Formula & Symmetry & System & Theory & Remark & Result \\
\hline
molybdenum mononitride & Pnma & substitutional Au on the N site & DFT-r2SCAN & - & Bader charge on Au -0.84 e; local magnetic moment on Au 0 μ_B; Ω_rel 16.3 Å³; d_min(Au-Mo) 2.44 Å; d_min(Au-N) 2.85 Å \\
RhSi & Pnma & gold diffusion by exchange with a vacancy, Si-site species + V_Si pair, cell setting with b < a < c & DFT-r2SCAN & - & net atomic charge of Au from Bader analysis, lowest-energy state -0.42 e; magnetic moment of the gold atom in the minimum-energy configuration 0 μ_B; defect-induced volume change upon relaxation, lowest-energy state 3.8 Å³; d_min(Au-Si) in the lowest-energy configuration 2.49 Å; d_min(Au-Rh) in the lowest-energy configuration 2.59 Å \\
WC & P-6m2 & Au migration by the vacancy mechanism, on C's site, paired with a vacancy of C & DFT-r2SCAN & - & Bader charge on Au at the saddle point -0.66 e; transition-state gold magnetic moment 0 μ_B; relaxation volume at the saddle point 17.8 Å³; closest Au-C contact in the saddle-point configuration 2.09 Å; closest Au-W contact in the saddle-point configuration 2.30 Å \\
ZrB2 & P6/mmm & Au_{Zr} & DFT-r2SCAN & - & Bader charge on Au -0.14 e; local magnetic moment on Au 0 μ_B; Ω_rel 1.8 Å³; d_min(Au-B) 2.42 Å; d_min(Au-Zr) 2.90 Å \\
MoP & P-6m2 & gold diffusion by exchange with a vacancy, substituting for P, as a complex with a vacant P site & DFT-r2SCAN & - & net atomic charge of Au from Bader analysis, lowest-energy state -0.82 e; magnetic moment of the gold atom in the minimum-energy configuration 0 μ_B; defect-induced volume change upon relaxation, lowest-energy state 2.7 Å³; d_min(Au-Mo) in the lowest-energy configuration 2.58 Å; d_min(Au-P) in the lowest-energy configuration 3.09 Å \\
Nb4N3 & I4/mmm & gold diffusing interstitially & DFT-r2SCAN & - & Bader charge on Au at the saddle point -1.18 e; transition-state gold magnetic moment 0 μ_B; relaxation volume at the saddle point 25.6 Å³; closest Au-Nb contact in the saddle-point configuration 2.46 Å; closest Au-N contact in the saddle-point configuration 2.96 Å \\
tetragonal SrTiO3 & I4/mcm & Au_{Ti}, charge +1, atom: Au with 6 O at 1.98 Å, part of the defect & DFT-r2SCAN & - & QTAIM atomic charge of Au in the ground state 1.65 e \\
single Au impurity atom in fluorosilicate glass (FSG) (SiOF) with 7% F & - & charge q = 0, average of all cells & DFT-r2SCAN & the glass is a bond-switching model & QTAIM charge of Au at the transition state of migration 0.01 e; total magnetic moment at the transition state of migration 1 μ_B; distance between Au and the closest neighboring atom in the activated state of migration 2.61 Å; network deformation energy of the glass in the activated state of the diffusion hop 0.38 eV \\